Simulation summary

Formula  Space group  System  Functional  Remark  Result
ZrO$_2$ on SiO$_2$/Si(001)  -  O atom (bonded to 1 Si at 1.60 Å and 1 Zr at 1.97 Å with an angle of 144°; 0.4 Å into the amorphous SiO2 from the SiO2/ZrO2 interface nearest the channel's lower face) in a stack  PBEsol ΔSCF on HSE06 geometries  atoms' shifts narrowly missed their lab check; one small model of the interface; a final state kept from drawing electrons into an empty level  O 1s core-level shift relative to the mean binding energy inside the amorphous SiO$_2$ on the channel's top face -1.40 eV; initial-state O 1s CLS vs. the mean line inside a-SiO$_2$ on the upper channel face -0.75 eV; screening contribution to the O 1s binding-energy shift, referenced to the average inside the amorphous SiO$_2$ on top of the channel -0.65 eV
InGaZnO$_4$ (amorphous)  -  O atom (of a hydroxyl; neighbours Ga at 1.88 Å (which has 4 O), Zn at 2.09 Å (5 O), Zn at 2.25 Å (5 O); H at 0.974 Å; 0.97 Å from the defect) at interstitial H (charge +1; as a hydroxyl; nearest metals Ga at 2.4 Å, Zn at 2.5 Å, Zn at 2.7 Å, Zn at 2.8 Å and Ga at 3.0 Å)  LAK ΔSCF on r²SCAN geometries  a learned potential made the glass; without the cell's charged background, about 0.2 eV higher per unit of positive charge  O 1s chemical shift in binding energy, referenced to the average of all O sites in the defect-free film 2.05 eV
bilayer of a-Al$_2$O$_3$ on top of a-InGaZn$_4$O$_7$  -  O atom (bonded to 1 H at 0.97 Å and 3 Al at 1.98 to 2.10 Å; bonded to the added H; 1.7 Å into the amorphous Al2O3 from the interface) at an O vacancy with added 2 H (charge +4; 0.1 Å into the amorphous InGaZn4O7 from the interface) in a stack  r²SCAN ΔSCF on HSE06 geometries  atoms' shifts narrowly missed their lab check; one small model of the interface; includes a wider rearrangement of the stack; the passivant doesn't stay bonded at the defect; includes this model's interface dipole  O 1s CLS vs. mean BE inside defect-free a-InGaZn$_4$O$_7$ 3.37 eV
Si(001)–HfSiO$_4$ interface  -  O atom (bonded to 2 Si at 1.62 to 1.63 Å with an angle of 124°; 3.0 Å into the amorphous HfSiO4 from the interface) in a stack  HSE06 ΔSCF  atoms' shifts narrowly missed their lab check; one small model of the interface  oxygen 1s binding energy minus its average over the interior of the amorphous HfSiO$_4$ layer 0.55 eV
In-Ga-Zn oxide (amorphous, 1:1:2 metal atomic ratio)  -  O atom (neighbours Zn at 1.92 Å (which has 4 O), Zn at 1.97 Å (4 O), Zn at 2.01 Å (4 O), In at 2.29 Å (6 O)), quenched sample no. 6, free of defects  LAK ΔSCF on r²SCAN geometries  not checked against measurements; a learned potential made the glass  O 1s chemical shift in binding energy, referenced to the average of all O sites in the defect-free film -0.13 eV
α-cristobalite SiO2(101) with 4.9 single silanols per nm²  -  O atom (in C6H14O3V; bonded to C and V; one of 2 alike) of the adsorbed product of the step O-H* + VO(OiPr)3 → O-VO(OiPr)2* + iPrOH, coverage 0.61 per nm²  PBEsol ΔSCF on r²SCAN+rVV10 geometries  not checked against measurements; the product may have lower forms  core-level O 1s binding-energy shift (relative to O bonded to C and V in gaseous VO(OiPr)3) 0.52 eV
amorphous In-Ga-Zn oxide (In:Ga:Zn = 2:1:1)  -  O atom (neighbours In at 2.08 Å (which has 6 O), In at 2.15 Å (4 O), In at 2.15 Å (5 O), In at 2.57 Å (5 O); 3.49 Å from the defect) at an O vacancy (charge 0; the missing O was bonded to 4 In; nearest metals In at 1.9 Å, In at 2.2 Å, In at 2.6 Å, In at 2.7 Å and Zn at 3.2 Å)  r²SCAN ΔSCF  not checked against measurements; a learned potential made the glass  O 1s chemical shift in binding energy, referenced to the average of all O sites in the defect-free film -0.04 eV
β-Ga2O3  C2/m  C on O's site next to C on O's site, charge -2, on the O site with 3 Ga at 1.84 to 1.94 Å, atom: O with 4 Ga at 1.89 to 2.28 Å, 2.8 Å from the defect  r²SCAN ΔSCF  such values missed their lab check  oxygen 1s core-electron binding energy minus its value at the same site in the defect-free lattice -1.28 eV; O 1s core-level shift with respect to the site-averaged pristine bulk value -1.18 eV; initial-state component of the oxygen 1s XPS chemical shift, referenced to the same crystallographic site in the defect-free host -1.30 eV; final-state term of the O 1s CLS (referenced to the equivalent site in the defect-free bulk) 0.02 eV
Ge(001)–HfO$_2$ interface  -  O atom (bonded to 2 Hf at 1.97 to 2.03 Å with an angle of 111°; 1.2 Å into the amorphous HfO2 from the interface) in a stack  PBEsol ΔSCF on HSE06 geometries  atoms' shifts narrowly missed their lab check; one small model of the interface  oxygen 1s binding energy minus its average over the interior of the amorphous HfO$_2$ layer -1.09 eV; O 1s binding energy shift without final-state screening, measured from the average line inside the amorphous HfO$_2$ -0.78 eV; final-state contribution to the O 1s core-level shift relative to the mean line inside the amorphous HfO$_2$ -0.31 eV
amorphous In-Ga-Zn oxide (In:Ga:Zn = 2:1:3)  -  O atom (neighbours Ga at 1.89 Å (which has 4 O), In at 2.14 Å (5 O), In at 2.24 Å (5 O), In at 2.32 Å (5 O); 2.71 Å from the defect) at interstitial H (charge -1; as H on metal; nearest metals Ga at 1.7 Å, Zn at 2.0 Å, Zn at 2.4 Å, Zn at 2.8 Å and Zn at 3.2 Å)  r²SCAN ΔSCF  not checked against measurements; a learned potential made the glass; usually not the lowest form at this charge; without the cell's charged background, about 0.2 eV higher per unit of positive charge  O 1s chemical shift in binding energy, referenced to the average of all O sites in the defect-free film -0.23 eV
SiO2 on Si0.75Ge0.25(110) strained to Si  -  O atom (bonded to 2 Si at 1.63 to 1.67 Å with an angle of 127°; 3.2 Å from the defect's centre; 0.9 Å into the amorphous SiO2 from the interface) at a Si dangling bond (backed by two Si and one Ge) (charge 0; spin moment 1 μB; 0.9 Å into the Si0.75Ge0.25 from the interface) in a stack  r²SCAN ΔSCF on HSE06 geometries  atoms' shifts narrowly missed their lab check; one small model of the interface; the mean of any spin-split line  O 1s CLS vs. mean BE inside defect-free a-SiO$_2$ -1.06 eV
monoclinic HZO (HfZrO$_4$)  Pc, #7  Mg$_{\mathrm{Hf}}$ center, polar orthorhombic phase, Hf and Zr in alternate (001) planes, charge -2, atom: O with 2 Zr at 2.07 to 2.21 Å, 1 Hf at 2.15 Å and 1 Mg at 2.29 Å, 2.3 Å from the defect  HSE06 ΔSCF on r²SCAN geometries  such values missed their lab check  oxygen 1s core-electron binding energy minus its value at the same site in the defect-free lattice -0.82 eV; O 1s core-level shift with respect to the site-averaged pristine bulk value -0.57 eV